First-principles data

Within r2SCAN+U, BaPbCu2F8 (space group I422) is found to have an electrons per atom (filled shells, Ba 5p) of 5.9, a band centre from the valence band top (filled shells, Ba 5p) of -9.42 eV, an electrons per atom (filled shells, Pb 6s) of 1.9, a band centre from the valence band top (filled shells, Pb 6s) of -4.08 eV, an electrons per atom (filled shells, Pb 6p) of 0.6 and a band centre from the valence band top (filled shells, Pb 6p) of -3.33 eV.